Computed values

## the reaction CH3CH(CH)N* → CH3C(CH)N* + H* on Co/Si-terminated CoSi2(110)
r2SCAN+rVV10//rev-vdW-DF2 results
remark: not checked against measurements
reaction energy (each species adsorbed separately): -0.18 eV